compound & symmetry & case & method & remark & result \\
\hline
RuAl & Pm-3m & Br trapped at a vacancy of Al, Br next to 8 Ru and 6 Al, including the vacancy's formation, Br taken from HBr with release of H2, removed Al referred to the pure element & DFT-r2SCAN & not checked against measurements & energy of solution ΔE$_{sol}$ (ZPE not included) 4.86 eV; solution energy E$_{sol}$ including zero-point energy 4.86 eV \\
F-terminated amorphous SiO$_2$ (4.1 F nm⁻²) & - & C atom (bonded to 3 H and C; one of 4 alike) of intact adsorbed Hf(NEtMe)4, adsorbate coverage of 0.69 per nm² & r²SCAN ΔSCF on r²SCAN+rVV10 geometries & not checked against measurements; one small patch, and a learned potential made the glass; the surface is metastable, as it has a lower form & C 1s binding energy shift relative to C bonded to 3 H and one C in gas-phase Hf(NEtMe)4 0.46 eV; ground-state (initial-state) contribution to the C 1s CLS relative to C bonded to 3 H and C in gas-phase Hf(NEtMe)4 0.98 eV; final-state part of the C 1s binding-energy shift vs. C bonded to 3 H and C in gas-phase Hf(NEtMe)4 -0.52 eV \\
I transfer to the surface (MoI$_4$* → MoI$_3$* + I*) on the Si-terminated Mo$_3$Si(110) slab with a preadsorbed Cl layer of 7.4 atoms nm⁻² & - & 1.35 nm² of surface per periodic cell & harmonic transition-state theory on RPBE//rev-vdW-DF2 & the layer rearranges into a higher form than its reference, and a lower one may exist; may be too fast, as any rise to the separated fragments isn't counted; the reactant is unbound in this method, so this means little & log10 of the rate constant of the forward reaction in s⁻¹ at 200 °C 9.3; log10 of the rate constant of the forward reaction in s⁻¹ at 300 °C 9.9; log10 of the rate constant of the forward reaction in s⁻¹ at 400 °C 10.2 \\
aqueous-phase H$_2$SO$_5$ oxidation of the Si-Si bond in Si(OH)$_2$-Si on a silicon (100) surface modeled by an edge of a ten-atom silicon cage with H termination & - & 3 extra waters included explicitly, relative to the preassociated etchant at 1 M, multistep oxidation path & ωB97M-V/SMD//B3LYP-D4 & this method missed its lab check & gas-phase electronic energy term in the Gibbs free energy barrier ΔG‡ at 25 °C -13.4 kJ/mol; implicit solvation contribution to the free energy barrier at 25 °C 23.6 kJ/mol; zero-point energy contribution to the Gibbs free energy of activation at 25 °C 7.3 kJ/mol; thermal contribution to the activation enthalpy (excluding zero-point energy) at 25 °C -2.8 kJ/mol; entropic component of the activation free energy (−TΔS, 25 °C) 65.4 kJ/mol \\
H-terminated Ge(111) with one H per top-layer Ge atom & - & etch step (*Ge)3Ge(OCH3) + HCl(g) → (*Ge)2GeCl(OCH3) + *GeH (HCl breaking the Ge-Ge back bond), simulation cell with a 1.25 nm² cross-section parallel to the surface & transition-state theory on r²SCAN+rVV10 & this method missed its lab check on barriers & log10(rate/s⁻¹) per free site, from the gas at 1 Torr and 25 °C -21.2; log10(rate/s⁻¹) per free site, from the gas at 1 Torr and 250 °C -10.8; log10(rate/s⁻¹) per free site, from the gas at 1 Torr and 600 °C -5.1; base-10 logarithm of the forward rate constant in s⁻¹ at 25 °C, with the adsorbed state as the initial state -18.5; base-10 logarithm of the forward rate constant in s⁻¹ at 250 °C, with the adsorbed state as the initial state -5.1; base-10 logarithm of the forward rate constant in s⁻¹ at 600 °C, with the adsorbed state as the initial state 2.0 \\
diamond cubic Si & Fd-3m & Ga on Si's site next to Se on Si's site, net spin 0 μB at charge +1 and 1 μB at charge 0 & HISS & such values missed their lab check & vertical photoluminescence energy for electron capture at charge +1 0.14 eV; vertical defect-to-conduction-band transition energy, initial charge 0 0.22 eV; vertical transition energy for radiative hole capture, initial charge state 0 1.20 eV; vertical photoionisation energy for hole release from charge state +1 1.28 eV \\
amorphous InGaZnO_x (In/Ga/Zn molar ratio 10/1/1) & - & O atom (bonded to 3 In and 1 Ga; to 4 In without the defect; 3.62 Å from the defect) at interstitial H (charge +1; as a hydroxyl; nearest metals In at 2.8 Å, Zn at 2.8 Å, In at 2.9 Å, Ga at 3.4 Å and In at 3.7 Å) & HSE06 on r²SCAN geometries & such values missed their lab check; a learned potential made the glass; includes a lasting rearrangement of the glass & ¹⁷O quadrupolar coupling constant C_Q -3.77 MHz \\
reaction of HCl with InF$_2$(H$_2$O)–OIn(OH)$_2$(H$_2$O) (model compound for In$_2$O$_3$) that cleaves the In–O linkage in aqueous solution & - & route starting with metal binding of the new group, in 1 M pre-associated etchant with 3 extra explicit solvent waters & ωB97M-V/SMD//B3LYP-D4 & this method missed its lab check; includes the metal's uptake of water; the metal may hold too few waters; forms with a further bridge, which can be much lower, were left out & E$_{el}$(TS1, In-Cl formation) − E$_{el}$(separated reactants) -166.1 kJ/mol; relative electronic energy of the intermediate with the bond uncleaved and a new ligand other than water at the metal center (separated reactants = 0) -200.3 kJ/mol; electronic energy change from the isolated reactants to transition state 2 (In-O bond dissociation) -161.0 kJ/mol; ΔE$_{el}$(separated reactants → product complex) -173.2 kJ/mol \\